DFT results

| Crystal | System | Method | Remark | Electronic energy of reaction [eV] | Reaction free energy at 200 °C with each gas at 1 bar [eV] | Reaction free energy at 300 °C with each gas at 1 bar [eV] | Reaction free energy at 400 °C with each gas at 1 bar [eV] |
|---|---|---|---|---|---|---|---|
| reaction Ta(CH3O)5(g) + 4 [AlCl3]2(g) + 7 H2(g) → Al3Ta(s) + 5 Al(CH3O)Cl2(g) + 14 HCl(g) | - | r2SCAN+rVV10//rev-vdW-DF2 | this method missed its lab check, putting depositions too far uphill | 18.79 | 13.23 | 12.10 | 11.00 |
| reaction 3 Mo(N(CH3)2)4(g) + 1/2 Si2Cl6(g) → Mo3Si(s) + 12 CH3NCH2(g) + 9/2 H2(g) + 3 HCl(g) | - | optB88-vdW//rev-vdW-DF2 | this method missed its lab check, putting depositions too far uphill | 11.35 | -1.90 | -4.24 | -6.59 |
| the reaction MoH2Cp2(g) → Mo(s) + 5 C2H2(g) + H2(g) | - | r2SCAN+rVV10//rev-vdW-DF2 | this method missed its lab check, putting depositions too far uphill | 11.37 | 6.93 | 6.11 | 5.27 |
| reaction [ScI3]2(g) → 2 ScI3(s) | - | RPBE//rev-vdW-DF2 | this method missed its lab check, putting depositions too far uphill | -0.22 | 0.92 | 1.15 | 1.37 |
| the reaction Ru(acac)3(g) + 3 chd(g) → Ru(s) + 9/2 cyclo[CH2CH2CH2CH2CHCH](g) + 6 CO(g) | acac: acetylacetonate, chd: 1,3-cyclohexadiene | RPBE//rev-vdW-DF2 | this method missed its lab check, putting depositions too far uphill | 1.66 | -3.25 | -4.19 | -5.12 |
| reaction Ti(CH3)Cl3(g) + 9/2 [Al(CH3)2Cl]2(g) → Al3Ti(s) + 6 Al(CH3)Cl2(g) + 13 CH3(g) | - | rev-vdW-DF2 | this method missed its lab check, putting depositions too far uphill | 28.57 | 17.61 | 15.63 | 13.67 |
| reaction Cu(P(CH3)3)(acac)(g) + 3 AlH3(N(CH3)3)(g) → CuAl2(s) + AlH2(acac)(g) + 3 N(CH3)3(g) + P(CH3)3(g) + 7/2 H2(g) | acac: acetylacetonate | RPBE//rev-vdW-DF2 | this method missed its lab check, putting depositions too far uphill | -2.29 | -5.12 | -5.66 | -6.20 |
| reaction Ni(dmap)2(g) + Si2H6(g) → NiSi2(s) + CH3N(CH3)CH2C(CH3)O(g) + CH3CHCH2(g) + CH3NCH2(g) + 3 H2(g) + H2O(g) | dmap: 1-dimethylamino-2-propoxide | RPBE//rev-vdW-DF2 | this method missed its lab check, putting depositions too far uphill | -0.93 | -5.08 | -5.85 | -6.63 |
| reaction 1.321 TaSi2(s) + TaF5(g) → 0.4643 Ta5Si3(s) + 5/4 SiF4(g) | - | rev-vdW-DF2 | this method missed its lab check, putting depositions too far uphill | -1.24 | -1.23 | -1.24 | -1.24 |
| reaction NbH3Cp2(g) + 4/3 Si3H8(g) → NbSi2(s) + 2 cyclo[CH(SiH3)CHCHCHCH](g) + 23/6 H2(g) | - | rev-vdW-DF2 | this method missed its lab check, putting depositions too far uphill | -1.06 | -3.08 | -3.47 | -3.85 |
| the reaction ScCp2Cl(g) + 12 Al(CH3)2Cl(g) → Al3Sc(s) + 2 AlCp(g) + 6 Al(CH3)Cl2(g) + AlCl(g) + 18 CH3(g) | - | RPBE//rev-vdW-DF2 | this method missed its lab check, putting depositions too far uphill | 35.03 | 24.73 | 22.94 | 21.17 |
| reaction Ir(C2H4)2Cp(g) + Al(CH3)3(g) → IrAl(s) + CpH(g) + 2 C2H4(g) + 2/3 C2H2(g) + 5/3 CH4(g) | - | optB88-vdW//rev-vdW-DF2 | this method missed its lab check, putting depositions too far uphill | -0.92 | -3.08 | -3.50 | -3.91 |
| the reaction Mo(N(CH3)2)4(g) + 4 SiH2I2(g) → MoSi2(s) + 2 SiI4(g) + 4 CH3NCH2(g) + 6 H2(g) | - | optB88-vdW//rev-vdW-DF2 | this method missed its lab check, putting depositions too far uphill | 1.98 | -2.87 | -3.71 | -4.57 |
| the reaction 6 Al(CH3CH(CH2)CH3)3(g) + Ru(CO)5(g) → RuAl6(s) + 9 CH3CH(CH3)CH3(g) + 9 CH3C(CH2)CH3(g) + 5 CO(g) | - | RPBE//rev-vdW-DF2 | this method missed its lab check, putting depositions too far uphill | -2.55 | -14.51 | -16.84 | -19.14 |
| reaction Ir(CH2CHCH2)3(g) → Ir(s) + 21/4 C(s) + 15/4 CH4(g) | - | optB88-vdW//rev-vdW-DF2 | this method missed its lab check, putting depositions too far uphill | -5.63 | -7.36 | -7.69 | -8.00 |
| reaction Ir(acac)3(g) + 3/2 SiH4(g) → Ir(s) + 3/2 SiH3OC(CH3)(CHC(CH3)(O))(g) + 3/2 Hacac(g) | Hacac: acetylacetone (enol), acac: acetylacetonate | r2SCAN+rVV10//rev-vdW-DF2 | this method missed its lab check, putting depositions too far uphill | -1.54 | -2.24 | -2.40 | -2.55 |
| reaction 3 Al3Ti(s) + Ti(N(CH3)2)2Cl2(g) → 2 AlN(s) + 4 TiC(s) + 19/3 Al(s) + 1/3 [AlCl3]2(g) + 6 H2(g) | - | r2SCAN+rVV10//rev-vdW-DF2 | this method missed its lab check, putting depositions too far uphill | -5.84 | -9.81 | -10.36 | -10.91 |
| the reaction Ti(C6H6)2(g) + 1/2 [AlI3]2(g) + 3/2 H2(g) → TiAl(s) + 2 C6H6(g) + 3 HI(g) | - | RPBE//rev-vdW-DF2 | this method missed its lab check, putting depositions too far uphill | 1.74 | 0.28 | 0.00 | -0.28 |
| reaction Rh(cod)Cp(g) + 29 N2O(g) → Rh(s) + 13 CO2(g) + 11/2 H2(g) + 29 N2(g) + 3 H2O(g) | cod: 1,5-cyclooctadiene | optB88-vdW//rev-vdW-DF2 | this method missed its lab check, putting depositions too far uphill | -69.26 | -85.78 | -88.75 | -91.78 |
| reaction 6 Pt(CH2CHCH2)2(g) + 5 SiH3N(CH3)2(g) → Pt6Si5(s) + 12 CH3CHCH2(g) + 4 HN(CH3)2(g) + CH3NCH2(g) | - | RPBE//rev-vdW-DF2 | this method missed its lab check, putting depositions too far uphill | -16.09 | -20.18 | -21.20 | -22.20 |
| the reaction 2 Ni(acac)2(g) + SiCl4(g) + 4 H2(g) → Ni2Si(s) + 4 CH3C(O)CHCCH2(g) + 4 HCl(g) + 4 H2O(g) | acac: acetylacetonate | rev-vdW-DF2 | this method missed its lab check, putting depositions too far uphill | 8.13 | 3.14 | 2.13 | 1.14 |
| reaction Rh(C2H4)2Cp(g) + 2 Al(C2H5)3(g) → RhAl(s) + Al(C2H5)2Cp(g) + 5 C2H4(g) + C2H6(g) + H2(g) | - | optB88-vdW//rev-vdW-DF2 | this method missed its lab check, putting depositions too far uphill | -0.20 | -3.77 | -4.43 | -5.07 |
| the reaction [RuF5]2(g) + 14 SiH2Cl2(g) → Ru2Si3(s) + 5 SiCl2F2(g) + 6 SiHCl3(g) + 11 H2(g) | - | r2SCAN+rVV10//rev-vdW-DF2 | this method missed its lab check, putting depositions too far uphill | -23.61 | -27.07 | -27.70 | -28.34 |
| reaction Co(iPr-amd)2(g) → Co(s) + HiPr-amd(g) + CH3CCH(g) + 2 CH3CN(g) + 1/2 C2H4(g) + 2 H2(g) | HiPr-amd: N,N'-diisopropylacetamidine, iPr-amd: N,N'-diisopropylacetamidinate | rev-vdW-DF2 | this method missed its lab check, putting depositions too far uphill | 4.25 | -0.70 | -1.58 | -2.45 |